Simulation summary

HISS gives In1 Mn2 O6 Ta1 (space group R3) a magnetic moment per atom of 0.00 μB per atom.
r²SCAN gives Ag5 Au2 (space group I4/mmm) (-2% biaxial strain in the (100) plane) a direction-averaged in-plane stress σ$_{ip}$ (positive for tension) of -3.811 GPa.
GGA-PBEsol predicts that Au2 K1 P1 (space group I-42d) has a ΔE$_f$ of -0.32 eV/atom.
DFT-LDA gives Pb1 S1 Sr1 Te1 (space group R3m) a hole effective mass (harmonic mean over directions) of 0.365 m_e, a G$_H$ of 27.46 GPa, a Hill-averaged Young's modulus of 69.74 GPa, a second-order elastic constant C$_{11}$ of 84.85 GPa and a second-order elastic constant C$_{12}$ of 27.63 GPa.